Simulation summary

Task: estimate the r²SCAN+rVV10 result for the band of the O-H stretch of weakly hydrogen-bonded OH bonded to Si (4 modes per cell) at the reacting site after the step O-H* + MoOCl4 → O-MoOCl3* + HCl on α-cristobalite SiO2(101) with a single-silanol density of 4.9 nm⁻² (simulation cell of 1.6 nm²) (remark: the product may have lower forms).
Answer: bond length averaged over the stretching bonds 0.964 Å, axial component of the bond's Cartesian interatomic force constant 48.6 eV/Å² and hydrogen-bond H···acceptor distance (Cl or O acceptor) 2.53 Å